Simulation summary

[PBEsol] InGa3Al2N6 (Pmm2): enthalpy of formation = -0.7 eV per atom
[HSE06] BaZrAs2O8 (C2/m): enthalpy of formation = -2.3 eV per atom
[PBEsol] Ba4Te3O (Pm-3m): enthalpy of formation = -1.7 eV per atom
[PET-MAD-S 1.6 (machine-learned potential)] InAl3As2Sb2 (Cm): enthalpy of formation = -0.4 eV per atom
[r2SCAN] Cs2SrPbBi2 (P-4m2): enthalpy of formation = -0.7 eV per atom
[rev-vdW-DF2] ordered Cd0.6Mg0.4Te (Imm2) (remark: doubtful: it includes the strain energy of another functional's geometry): enthalpy of formation = -0.6 eV per atom
[PBEsol] Sc2In2BN5 (R3m): enthalpy of formation = -0.4 eV per atom
[LAK] TaSi2C3 (P3m1) (remark: doubtful: it includes the strain energy of another functional's geometry): enthalpy of formation = 0.0 eV per atom
[PET-MAD-S 1.6 (machine-learned potential)] BeZnS2 (Pmc21): enthalpy of formation = -1.1 eV per atom
[r2SCAN] ScNi5 (Cmmm): enthalpy of formation = -0.2 eV per atom
[BEEF-vdW] ordered AlP0.6Sb0.4 (R3m): enthalpy of formation = -0.4 eV per atom
[LDA] Nb3AlC (Pm-3m): enthalpy of formation = -0.2 eV per atom
[SevenNet-0+D3(BJ) (machine-learned potential)] Al6N5As (P31m): enthalpy of formation = -1.1 eV per atom
[mBEEF] TaPt2Ag (P4/mmm): enthalpy of formation = -0.4 eV per atom
[LDA] Mg4SSe2Te (P-4m2) (remark: doubtful: it includes the strain energy of another functional's geometry): enthalpy of formation = -1.2 eV per atom
[r2SCAN] NiV (Pm-3m): enthalpy of formation = -0.1 eV per atom